{"compound": "Ti2CuSb3", "space_group": "P-4m2", "method": "DFT-r2SCAN", "resistivity × MFP, worst axis [×10⁻¹⁶ Ω m²]": 49.5, "spin polarisation of the current [%]": -4}